DFT results

Formula  Space group  Method  Average electron effective mass [m0]
CoMnIO6  P-31c  r²SCAN+U  0.76